With r2SCAN (VASP), we obtain for As substituting for Si at the (0001) single Shockley-type stacking fault, (3,1) in Zhdanov notation, in SiC (space group P6<sub>3</sub>mc) (4H polytype, Zhdanov notation read towards the Si face, charge state +1) a Q<sub>Bader</sub>(As), site nearest the fault plane of 1.3 e, a closest arsenic–carbon contact at the position nearest the plane of the fault of 1.927 Å, an off-center displacement of As at the site closest to the fault plane of 0.00 Å, a QTAIM charge of As at a site remote from the fault of 1.3 e, a smallest arsenic–carbon separation well away from the fault of 1.928 Å and a distance of the As atom from its ideal site in the bulk-like region far from the fault of 0.00 Å.
With r2SCAN (VASP), we obtain for As substituting for Ge at the I3-type (T2) stacking fault on the (0001) plane of Ge (space group P6<sub>3</sub>/mmc) (in the q = +1 charge state) a Q<sub>Bader</sub>(As), site nearest the fault plane of -0.4 e, a closest arsenic–germanium contact at the position nearest the plane of the fault of 2.499 Å, an off-center displacement of As at the site closest to the fault plane of 0.00 Å, a QTAIM charge of As at a site remote from the fault of -0.4 e, a smallest arsenic–germanium separation well away from the fault of 2.498 Å and a distance of the As atom from its ideal site in the bulk-like region far from the fault of 0.00 Å.